Calculated properties

| Crystal | Case | Method | Remark | Length of the new Ti-O bond in the product [Å] |
|---|---|---|---|---|
| α-cristobalite SiO<sub>2</sub>(101) slab with 4.9 single Si–OH groups per square nanometer of surface | reaction In-O-H* + TiCl4 → In-O-TiCl3* + HCl (next cycle's ligand exchange; following O-H* + InMe3 → O-InMe2* + CH4 and then O-InMe2* + H2O → O-InMe(OH)* + CH4 and then O-InMe(OH)* + H2O → O-In(OH)2* + CH4; the grafted In is bonded to one O and one OH of the surface), simulation box cross-sectional area: 1.63 nm2 | r²SCAN+rVV10 | other bonds change too; the starting surface has a lower form | 1.71 |